Computed values

Within optB88-vdW//rev-vdW-DF2, adsorbed OC(O)CC(O)O on Pt(111) (remark: the same calculation in rev-vdW-DF2 missed its lab check) is found to have a formation energy (against H2O(g), CH4(g) and H2(g)) of 6.45 eV.